Computed values

* dissociation of adsorbed CH₂CHCHCH₂O into adsorbed CH₂CHCHCH₂ and O on Ru(101̄1): RPBE//rev-vdW-DF2 (remark: not checked against measurements) reaction energy (each species adsorbed separately) -0.81 eV